First-principles data

| Crystal | Symmetry | Case | Functional | Formation energy [eV] |
|---|---|---|---|---|
| MoCoPt14 | P4/mmm | neutral Mo-on-Pt antisite (site 5 of 5), 32-atom cell, from the pure elements | r²SCAN | -0.88 |